Compound & Symmetry & Theory & DOS(EF) [per eV per atom] \\
\hline
hexagonal Ti2Fe3Al & P6_3/mmc & DFT-r2SCAN & 0.44 \\